Computed values

Calculations on gold (I4/mmm, No. 139) with r2SCAN yield an electronic DOS in a window of about ±0.2 eV centered on the Fermi energy of 0.259 states/eV per atom and a Fermi velocity averaged over the Fermi surface of 14.87 10⁵ m/s.
With rigid-ion Morse (force field), we obtain for ordered Sn$_{0.5}$Ge$_{0.5}$O$_2$ (P$\bar{4}$2$_1$m, No. 113) a bulk modulus K of 244 GPa.
Measurements on Si0.5Ge0.5 (alloy, amorphous) find an optical gap of 1.45 eV (film, hydrogenated a-Si,Ge:H, about 50 at.% Ge, glow discharge, Tauc plot). With PBE, we obtain for ordered Si$_{0.5}$Ge$_{0.5}$ (P6$_3$mc, No. 186) ([11$\bar{2}$0], [1$\bar{1}$00] shear strain component = +1.5%) (remark: doubtful: the gap is so narrow that the bands may be crossed or inverted) a theoretical energy band gap of 0.14 eV.
Calculations on ordered In$_{0.5}$Ga$_{0.5}$As (P3m1, No. 156) (+1.5% (11$\bar{2}$0) biaxial strain) with r2SCAN (remark: without LO-TO splitting) yield a top zone-centre optical mode of 238 1/cm.